{"formula": "bare Co(0001)", "case": "surface Co atom (bonded to H and 9 Co, and to C of the adsorbate; level with the adsorbate-free surface's top heavy atom; one of 2 alike) beside intact adsorbed (benzene)(1,3-cyclohexadiene)ruthenium, coverage 1.19 per nm²", "xc": "r2SCAN ΔSCF on r2SCAN+rVV10 geometries", "remark": "its lab check passed, but had no case like this; partly dissociated, with a bond stretched by over 18%; its calibration, in a metal, may not carry over; about the mean of a spin-split line", "binding energy of the Co 2p3/2 photoemission line (zero at the Fermi level, calibrated using one measured line) [eV]": 778.35}
{"formula": "hydroxylated (1̄11) surface of monoclinic HfO₂ with 2.3 terminal and 2.3 bridging OH groups per nm²", "case": "Co atom (in C2CoNO3; bonded to N and 2 C, and to O of the surface) of the adsorbed product of the step Co(CO)3(NO) → Co(CO)2(NO)* + CO, adsorbed at an areal density of 0.76/nm²", "xc": "PBEsol ΔSCF on r2SCAN+rVV10 geometries", "remark": "its lab check passed, but had no case like this; its calibration, in a metal, may not carry over; the product may have lower forms; less sure, as electrons probably drifted into a level that the hole pulls down; less sure for a transition metal in a compound", "binding energy Eb of the cobalt 2p3/2 level with respect to the vacuum level of the surface without adsorbates (calibrated to one measured line) [eV]": 785.70}
{"formula": "bare CoSi2(111), ending in a Si-Co-Si trilayer", "case": "surface Co atom (bonded to 7 Si, and to I of the adsorbate; 0.5 Å below the adsorbate-free surface's top heavy atom; one of 3 alike) beside intact adsorbed SiI4, coverage 0.91 per nm²", "xc": "RPBE ΔSCF on r2SCAN+rVV10 geometries", "remark": "its lab check passed, but had no case like this; its calibration, in a metal, may not carry over; at best metastable, as a reacted form is lower", "binding energy of the Co 2p3/2 photoemission line (zero at the Fermi level, calibrated using one measured line) [eV]": 778.34}